Calculated properties

formula, space group, method, incompressibility [GPa]
Cu2SnSb, Amm2, PET-OMat-S (machine-learned potential), 74